{"formula": "4H-SiC (space group P6₃mc) in which V replaces 2.78% of the C atoms (1.3×10²¹ cm⁻³)", "case": "ordered neutral dopant array, h-type site with 4 silicon neighbours, undoped r2SCAN cell, mirror (m) site symmetry, no spin-orbit coupling", "xc": "TASK on r2SCAN geometries", "remark": "not checked against measurements; another form is close in energy, and other methods may prefer it", "mean position of the majority-spin V d resonance in the conduction band with respect to the valence band top [eV]": 3.63, "Ed,min − EV for the majority-spin V d level in the conduction band [eV]": 3.19, "top of the majority-spin V d level in the conduction band above the valence band edge [eV]": 4.29, "majority-spin CB V d level occupation [%]": 0.0, "share on V of the majority-spin V d level in the conduction band [%]": 51}